## PbGeMo2Te6 [R3]
r2SCAN+rVV10 results
density of states within about 0.2 eV of the Fermi level: 0.419 states/eV per atom
spin polarisation near the Fermi level: 72.01 %
largest spin moment on one atom: 2.288 μB